DFT results

monoclinic zirconium niobium carbide Zr2NbC2 (No. 12); DFT (r2SCAN); plasma frequency: 3.28 eV; rms Fermi velocity: 3.60 ×10⁵ m/s; resistivity times mean free path: 18.3 ×10⁻¹⁶ Ω m²; lowest plasma frequency: 2.91 eV; highest plasma frequency: 3.74 eV; resistivity times mean free path along best axis: 16.1 ×10⁻¹⁶ Ω m²
Ru3Ir5 (Pmm2); DFT (r2SCAN); interband ε2 (3 eV): 29; interband ε2 (5 eV): 8.4
Cs2Ba2NpO6 (C2/m); r²SCAN shifted to the HSE06 gap; refractive index at 589 nm (nearly perpendicular to the ab plane): 1.78; refractive index at 589 nm (at 3° from a): 1.83; refractive index at 589 nm (along b): 1.85
monoclinic rubidium chromium tin fluoride Rb2CrSnF6 (No. 12); r²SCAN+U; hole mass (at 17° from the normal to the bc plane): 3.4 m_e; hole mass (at 17° from c): 6.9 m_e; hole mass (along b): 8.2 m_e